Simulation summary

Within r2SCAN+rVV10, CaFe2O4-type SrIn2O4 is found to have a lowest optical vibration of 73 cm⁻¹, a highest vibration at Γ, with the longitudinal shift of 614 cm⁻¹, a total width of the hyperbolic ranges of 170 cm⁻¹ and a lowest polar vibration of 104 cm⁻¹.
Within r2SCAN+U, MgV4O10 (P-1) is found to have a lowest optical vibration of 104 cm⁻¹.
Within r2SCAN+U, CaFe3Ti4O12 (Im-3) is found to have a lowest optical vibration of -39 cm⁻¹.
Within r2SCAN+U, cubic In3VO6 (Ia-3) is found to have a lowest optical vibration of 97 cm⁻¹.
Within r2SCAN+U, α-Cu3V2O8 is found to have a lowest optical vibration of 64 cm⁻¹.
GeV3O9 (P4/ncc) was studied in r2SCAN+U, where its lowest optical vibration equals 50 cm⁻¹.
hexagonal Sr3AlN3 (P6_3/m) was studied in r²SCAN, where its lowest optical vibration equals 100 cm⁻¹ and its width of negative permittivity between 770 and 1250 cm⁻¹ equals 0 cm⁻¹.